First-principles data

Janus PtSSe, atomically thin sheet, 1L; PBE; calculated minimum direct band gap: 1.670 eV
ilmenite NiTiO3 (0001) surface [#148], t_film = 4.5 Å; PBE (remark: not the ground state); maximum local spin moment: 1.528 μ_B